Cs3GdBr2Cl4 (space group C2/c) by DFT-PBE → maximum atomic magnetic moment μ_max 6.88 μ_B, magnetization 0.17 T, energy change from FM to the most stable non-FM ordering 0.0 meV per magnetic atom
CsCo2O6 (space group Fd-3m) by DFT-r2SCAN → maximum atomic magnetic moment μ_max 1.04 μ_B, magnetization 0.53 T, Fermi-level spin polarization magnitude 100 %, energy change from FM to the most stable non-FM ordering 50 meV per magnetic atom
Mn5Se6 (space group R-3m) by DFT-r2SCAN → maximum atomic magnetic moment μ_max 4.32 μ_B, magnetization 0.15 T, Fermi-level spin polarization magnitude 85 %, energy change from FM to the most stable non-FM ordering -73 meV per magnetic atom
Rb2CuFeCl6 (space group R-3m) by r2SCAN+rVV10 → maximum atomic magnetic moment μ_max 3.88 μ_B, magnetization 0.00 T, energy change from FM to the most stable non-FM ordering -21 meV per magnetic atom
CsFeWO5 (space group C2221) by DFT-PBE → maximum atomic magnetic moment μ_max 3.20 μ_B, magnetization 0.00 T, energy change from FM to the most stable non-FM ordering -543 meV per magnetic atom
MnScO3 (space group P21/c) by r2SCAN+U (remark: the magnetic order is undecided) → maximum atomic magnetic moment μ_max 3.34 μ_B, magnetization 0.88 T, energy change from FM to the most stable non-FM ordering 0.0 meV per magnetic atom; vs lab value: MnScO3 (hexagonal YMnO3 type, P63cm): ordered moment 4 μB (for Mn, approximate, neutron diffraction)
Fe3TiTe4 (space group P-43m) by DFT-r2SCAN → maximum atomic magnetic moment μ_max 3.14 μ_B, magnetization 0.00 T, energy change from FM to the most stable non-FM ordering -13 meV per magnetic atom
Co6Fe3S8 (space group R-3m) by DFT-PBE → maximum atomic magnetic moment μ_max 1.57 μ_B, magnetization 0.00 T, Fermi-level spin polarization magnitude 0.0 %, energy change from FM to the most stable non-FM ordering -7 meV per magnetic atom
Mn4Fe3S8 (space group I-4m2) by r2SCAN+rVV10 → maximum atomic magnetic moment μ_max 3.96 μ_B, magnetization 0.23 T, energy change from FM to the most stable non-FM ordering -369.3 meV per magnetic atom
CsNaCrN2 (space group C2/m) by DFT-r2SCAN → maximum atomic magnetic moment μ_max 1.14 μ_B, magnetization 0.00 T, energy change from FM to the most stable non-FM ordering -121 meV per magnetic atom
KFe3O6 (space group P6322) by r2SCAN+U (remark: the magnetic order is undecided) → maximum atomic magnetic moment μ_max 3.97 μ_B, magnetization 0.00 T, energy change from FM to the most stable non-FM ordering -28.8 meV per magnetic atom
U2O2Se (space group P-3m1) by DFT-HSE06 → maximum atomic magnetic moment μ_max 2.20 μ_B, magnetization 0.00 T